- manganese thiophosphate (MnPS$_{3}$) (space group #12), at a temperature of 300 K: r2SCAN+rVV10 phonon thermal conductivity in the a direction inside one 100 nm grain 4.2 W/mK, lattice contribution to the thermal conductivity along b within one grain of size 100 nm 4.0 W/mK, intragranular κ$_{lat}$ along the c axis (grain size 100 nm) 1.2 W/mK
- barium magnesium telluride BaMgTe$_{2}$ (space group #62): r2SCAN+rVV10 formation enthalpy -1.54 eV/atom
- K6MgO4 (space group P63mc), at 300 K: r²SCAN κ$_{ph}$ 1.8 W/mK, lattice thermal conductivity κ$_{l}$ in the absence of isotopic disorder 1.8 W/mK, lattice thermal conductivity of a polycrystal with 100 nm grains 1.4 W/mK, lattice contribution to the thermal diffusivity 0.90 mm²/s, isochoric volumetric heat capacity 2.02 MJ/(m³ K), anharmonic phonon line width in % of frequency (heat-capacity-weighted average) 4.3
- indium gallium telluride InGa$_{2}$Te$_{3}$ (space group #12): r2SCAN+rVV10 and r2SCAN position of the strongest infrared absorption band 170 1/cm, absolute infrared intensity of the most intense band 140 km/mol, total intensity of the IR-active modes 644 km/mol, highest polar longitudinal optical phonon frequency 242 1/cm